First-principles data

When OsZn15Sn16Sb32 (No. 81) is calculated with GGA-PBEsol, the magnetic moment per atom is 0.0 μB/atom.